Simulation summary

At the PBEsol on r2SCAN geometries level, Fe on Ta's site in Ta in Im-3m shows a magnetic moment on the Fe atom of 0 μB.

At the HSE06 on r2SCAN geometries level, an O atom (bonded to 2 In and 2 Zn; 2.43 Å from the defect) at an O vacancy (charge +2; the missing O was bonded to 3 In and 1 Zn; nearest metals In at 2.2 Å, Zn at 2.2 Å, In at 2.5 Å, In at 2.5 Å and Zn at 3.2 Å) in amorphous indium zinc oxide with an atomic In:Zn ratio of 1:2 (remark: such values missed their lab check; a learned potential made the glass; includes a lasting rearrangement of the glass; the sign means little, as η is near 1) shows an oxygen-17 quadrupolar coupling C_Q of 2.46 MHz.

At the r2SCAN level, a Ca dopant on a B site (CaB) in cubic boron arsenide shows a shortest Ca–As bond length, q = +1 of 2.44 angstrom, a calcium displacement from the lattice site in the +1 charge state of 0.94 angstrom, a shortest Ca–As bond length, q = 0 of 2.47 angstrom, a calcium displacement from the lattice site in the 0 charge state of 0.92 angstrom, a shortest Ca–As bond length, q = -1 of 2.45 angstrom and a calcium displacement from the lattice site in the -1 charge state of 0.85 angstrom.

According to PW6B95-D3(BJ)//ωB97X-D3(BJ), the gas-phase abstraction Ru(PhEt)(chd) + F → Ru(cyclo[CH2CHCHCHCHCH])(PhEt) + HF (PhEt: ethylbenzene, chd: 1,3-cyclohexadiene) (remark: the same calculation in ωB97M-V missed its lab check on transition metals' reaction enthalpies) has a ΔHr(T = 298 K) of -210.9 kJ/mol.

According to r2SCAN+rVV10, the band of the Ti-Cl stretch of Cl bonded to Ti (one mode per cell) at the reacting site after the step TiCl4 → TiCl3* + Cl* on bare Rh(111) (1.0 nm² cell) (remark: not checked against measurements; the product may have lower forms) has an absolute IR intensity A per cell (E-field perpendicular to the surface) of 30 km/mol.

At the PBEsol on rescaled r2SCAN geometries level, N migration by the interstitial mechanism in WSi2 in I4/mmm (remark: not checked against measurements) shows a migration energy Em within the (001) plane excluding ZPE of 0.93 eV and an activation energy for migration in the (001) plane including r2SCAN zero-point energy of 0.90 eV.

According to DD-PBE0 on HSE06 geometries, a S dopant on an O site paired with a Ti dopant on a Hf site (SO–TiHf) in monoclinic hafnia in P21/c, #14 (charge +1, spin 1/2, on the O site with 3 Hf at a mean 2.08 Å, about C1 symmetry, nucleus: Hf with 6 O at 2.03 to 2.21 Å and 1 S at 2.87 Å, 2.87 Å from the atom with the most spin) (remark: this charge is never the stable one) has an integrated spin magnetization in the atom's Voronoi volume of 0.036 electrons.

At the PBEsol on r2SCAN geometries level, Li on V's site in VN in P-6m2 (rich limits set by the pure elements or spontaneous vacancies, ignoring other compounds) (remark: not checked against measurements) shows a Li impurity formation energy in the V-rich limit, referenced to bulk Li of 3.13 eV and a Li impurity formation energy in the N-rich limit, referenced to bulk Li of 0.37 eV.

At the r2SCAN level, an O atom (bonded to 1 In, 1 Ga and 2 Zn; 3.12 Å from the defect) at interstitial H (charge +1; as a hydroxyl; nearest metals Zn at 2.4 Å, Ga at 2.4 Å, In at 2.4 Å, In at 2.5 Å and Zn at 2.6 Å) in a-InGaZnO (In:Ga:Zn = 5:1:3) (remark: not checked against measurements; a learned potential made the glass; without the cell's charged background, about 0.2 eV higher per unit of positive charge; with the core hole its sign may differ) shows an initial-state O 1s core-level binding energy shift relative to the O average in the defect-free film of -0.04 eV and an O 1s binding energy shift in the initial-state approximation, relative to the same atom without the defect of 0.15 eV.

According to r2SCAN on r2SCAN+rVV10 geometries, a C atom (bonded to 3 H and C) of intact adsorbed BuSH on bare Co(0001) (coverage 1.19 per nm²) (remark: at best metastable, as a reacted form is lower; the hole is probably overscreened in this small cell) has a Bader charge on core-ionised C, counting the hole's positive charge of -1.10 e and a ΔN_Bader of the adsorbate (core-hole state minus ground state, overestimates charge transfer) of 0.40.

At the optB88-vdW on rev-vdW-DF2 geometries level, an ordered monolayer of the amine C4H11N (R-NH2 → RNH2*, R = butyl) on bare Cu(110) substrate (coverage 3.72 molecules nm⁻², 1 per surface cell) (remark: not checked against measurements; a thicker slab binds a little more weakly) shows a grafting energy per molecule from the vapour onto the ungrafted surface (favourable when negative) of -1.27 eV.

According to PBEsol, BeO in P63mc (wurtzite structure, in shear on (0001) along [1-100], other stresses relaxed) has a true shear stress at a shear strain of 21% of 22.7 GPa, a true shear stress at a shear strain of 24.5% of 24.5 GPa, a true shear stress at a shear strain of 28% of 25.4 GPa, a true shear stress at a shear strain of 29.8% of 25.5 GPa, a true shear stress at a shear strain of 30.6% of 25.3 GPa and a true shear stress at a shear strain of 31.5% of 24.4 GPa.